When Ta(CO)2* dissociation to Ta(CO)* + CO* on TaSi2(10-12)-Si is calculated with rev-vdW-DF2 (remark: the barrier may be too low, as DFT didn't follow the whole path), the TS Ta···C distance (bond cleavage) is 2.83 Å, the modulus of the imaginary harmonic frequency of the transition structure on a rigid slab is 73 cm^-1, the net adsorbate charge at the transition state from Bader analysis is 0.04 e and the ΔE_ZPE‡ for the forward reaction is -0.01 eV.
When the reaction Ta(CH3)* + H* → Ta* + CH4* on N-terminated ε-TaN(10-11) is calculated with rev-vdW-DF2 (remark: the saddle is only one stage's, and another may be higher; DFT didn't follow the whole path), the TS Ta···C distance (bond cleavage) is 3.70 Å, the length of the forming C-H bond in the transition state is 1.10 Å, the modulus of the imaginary harmonic frequency of the transition structure on a rigid slab is 47 cm^-1, the net adsorbate charge at the transition state from Bader analysis is 0.81 e and the ΔE_ZPE‡ for the forward reaction is 0.12 eV.
When Ta(CH3)Cl4* dissociation to TaCl4* + CH3* on Al3Ta(110)-Al is calculated with rev-vdW-DF2, the TS Ta···C distance (bond cleavage) is 3.00 Å, the modulus of the imaginary harmonic frequency of the transition structure on a rigid slab is 111 cm^-1, the net adsorbate charge at the transition state from Bader analysis is -2.23 e and the ΔE_ZPE‡ for the forward reaction is 0.00 eV.